Calculated properties

Within DFT-PBEsol, Cd1 O3 Ti1 (#36) (on the lattice of ZnTiO3) (remark: doubtful: two programs disagree under PBEsol) is found to have a static relative permittivity of 76.1. Experimentally, unstrained Cd1 O3 Ti1 (orthorhombic distorted perovskite, Pnma) has a static permittivity of 250 (298 K).

Within DFT-PBEsol, Cs2 K1 Rb1 Te2 (#115) is found to have a static relative permittivity of 6.4.

Ca1 O6 Sc2 Zr1 (#146) (+3.6% shear strain between [11-20] and [0001]) was studied in DFT-PBEsol, where its static relative permittivity equals 18.8.

Ag2 Na2 S4 Th1 (#12) was studied in DFT-r2SCAN, where its static relative permittivity equals 16.1.

Sr3Sc2O6 (I4/mmm) (-1.2% biaxial strain in the (001) plane) was studied in DFT-r2SCAN, where its static relative permittivity equals 21.3.

Ag1 F1 Pb1 Se1 (#129) (-1.5% biaxial strain in the (001) plane, other dimensions held) was studied in DFT-r2SCAN, where its static relative permittivity equals 58.7.

Within DFT-PBEsol, BaZrO3 (R-3) is found to have a static relative permittivity of 15.8. When BaZrO3 (Pm-3m) is measured, the static permittivity is 43 (ceramic, at 1 MHz).

Within DFT-PBEsol, I1 K1 O6 Sr2 (#148) (+1.5% biaxial strain in the (11-20) plane) is found to have a static relative permittivity of 10.6.

Within DFT-r2SCAN, LaLuV2O8 (I-4m2) (+1% biaxial strain in the (001) plane) is found to have a static relative permittivity of 13.0.

Within DFT-PBEsol, Mg3 S5 Zn2 (#160) (on the lattice of Cd3Zn2S5) is found to have a static relative permittivity of 8.3.

H4 K1 Pt2 Rb3 (#115) was studied in DFT-PBEsol, where its static relative permittivity equals 7.2.

Na2 S3 Se1 Sn1 Zn1 (#8) was studied in DFT-r2SCAN, where its static relative permittivity equals 7.2.